GaAl3N4 (I-42m) (-3% biaxial strain in the (100) plane) was studied in DFT-PBE, where its energy relative to the unstrained cell equals 18.07 meV/atom and its mean in-plane stress, positive in tension equals -9.131 GPa.

Within PET-MAD-S 1.6+D3(BJ) (machine-learned potential), MgGeN₂ (magnesium germanium nitride) (R-3m) (+3% biaxial strain in (0001), no Poisson relaxation) is found to have an energy relative to the unstrained cell of 30.08 meV/atom and a mean in-plane stress, positive in tension of 16.13 GPa.